Simulation summary

crystal, system, theory, remark, energy of the transition state relative to the gas-phase reactant [eV]
the reaction CH3CH2I* → C2H5* + I* on Ru(0001) precovered with 1.9 (EtCp) per nm², 1.59 nm² cell, RPBE//rev-vdW-DF2, any barrier to entering the layer is left out; further bonds break past the saddle, 0.08
reaction Rh(cod)(Cp)* → Rh(Cp)* + cod* on Rh(111) precovered with 7.6 O per nm², "1.57 nm² cell, cod: 1,5-cyclooctadiene", RPBE//rev-vdW-DF2, the layer has a lower arrangement that the search missed; the saddle has no imaginary mode on a rigid slab; the search may have missed a lower arrangement of the layer; DFT didn't follow the whole path, 2.65
the reaction HI* → H* + I* on Mo(110) precovered with 4.5 N(CH3)2 per nm², 1.12 nm² cell, r2SCAN+rVV10//rev-vdW-DF2, "the same calculation in rev-vdW-DF2 missed its lab check on clean surfaces' barriers; the layer rearranges into a higher form than its reference, and a lower one may exist; any barrier to entering the layer is left out; the saddle is mainly another motion than the bond's breaking", -0.23
H₂O₂* → OOH* + H* on acac-precovered Ir(111) (3.1 acac/nm²), "1.61 nm² cell, acac: acetylacetonate", r2SCAN+rVV10//rev-vdW-DF2, the same calculation in rev-vdW-DF2 missed its lab check on clean surfaces' barriers; the layer has a lower arrangement that the search missed; the search may have missed a lower arrangement of the layer; any barrier to entering the layer is left out, -0.14